Computed values

ordered Mg0.5Cd0.5Zn2Rh4Sn (I4/mmm) was studied in r2SCAN meta-GGA, where its density equals 10.35 g/cc, its mean NN distance equals 2.652 Å, its lattice constant a equals 6.168 Å, its cell parameter along the c axis equals 12.31 Å and its average distance from the Sn site to its 8 nearest neighbors equals 2.658 Å.
Within HSE06 hybrid DFT, HgZnSe2 (Ima2) is found to have a density of 6.715 g/cc, a mean NN distance of 2.523 Å, a lattice constant a of 8.402 Å, a b-axis length of 8.417 Å and a cell parameter along the c axis of 11.86 Å.
Within r2SCAN meta-GGA, Ga2MgGeN4 (Pmm2) is found to have a density of 5.208 g/cc, a mean NN distance of 1.886 Å, a lattice constant a of 3.187 Å, a b-axis length of 6.484 Å, a cell parameter along the c axis of 4.512 Å and an average distance from the Ge site to its 4 nearest neighbors of 1.889 Å.
In4AlAsSb4 (R3m) was studied in r2SCAN meta-GGA, where its density equals 5.330 g/cc, its mean NN distance equals 2.745 Å, its lattice constant a equals 4.516 Å, its cell parameter along the c axis equals 55.48 Å and its average distance from the As site to its 4 nearest neighbors equals 2.676 Å.
Within r2SCAN meta-GGA, ordered GaSb0.5As0.5 (Pmn2_1) is found to have a density of 5.236 g/cc and a mean NN distance of 2.509 Å.
Within r2SCAN meta-GGA, GaZn7Ba2 (P-4m2) is found to have a density of 6.060 g/cc, a mean NN distance of 2.778 Å, a lattice constant a of 4.495 Å, a cell parameter along the c axis of 10.88 Å and an average distance from the Ga site to its 4 nearest neighbors of 2.635 Å.
Within DFT (PBEsol), SiSe2 (C2/m) is found to have a density of 5.048 g/cc, a mean NN distance of 2.420 Å, a lattice constant a of 17.00 Å, a b-axis length of 3.523 Å, a cell parameter along the c axis of 6.161 Å and a β (conventional cell) of 95.71 °. Experiment gives SiSe2 (phase not stated) a density of 3.665 g/cm³.
VRbP2O8 (C2/m) was studied in HSE06 hybrid DFT, where its density equals 3.043 g/cc, its mean NN distance equals 1.663 Å, its lattice constant a equals 8.275 Å, its b-axis length equals 5.078 Å, its cell parameter along the c axis equals 8.495 Å and its β (conventional cell) equals 93.76 °.
ordered GaAsSe1.5Te1.5 (P2/m) was studied in r2SCAN+D3(BJ), where its density equals 6.071 g/cc, its mean NN distance equals 2.660 Å, its lattice constant a equals 6.697 Å, its b-axis length equals 3.896 Å, its cell parameter along the c axis equals 9.783 Å and its β (conventional cell) equals 103.1 °.
Within r2SCAN meta-GGA, Al3NiCoRu (P-3m1) (P-3m1 configuration, 100% heteroatomic pairs) is found to have a density of 6.855 g/cc, a mean NN distance of 2.471 Å, a lattice constant a of 4.092 Å and a cell parameter along the c axis of 10.01 Å.
Ga4CoRhSc2 (Amm2) was studied in r2SCAN meta-GGA, where its density equals 6.907 g/cc, its mean NN distance equals 2.513 Å, its lattice constant a equals 6.554 Å, its b-axis length equals 4.088 Å, its cell parameter along the c axis equals 9.523 Å and its average distance from the Rh site to its 9 nearest neighbors equals 2.633 Å.
LaLuCu2O4 (P-3m1) was studied in HSE06 hybrid DFT, where its density equals 6.361 g/cc, its mean NN distance equals 1.952 Å, its lattice constant a equals 3.649 Å, its cell parameter along the c axis equals 11.43 Å and its average distance from the Lu site to its 6 nearest neighbors equals 2.310 Å.